| compound | space group | case | method | mean atomic volume [Å^3/atom] |
|---|---|---|---|---|
| Co2FeMn | P4mm | under uniaxial strain of -1% in the [100] direction | MEAM (force field) | 11.5 |